SiGe (I2$_1$2$_1$2$_1$) by GFN1-xTB (tight binding) -> volume 23.1 Å³/atom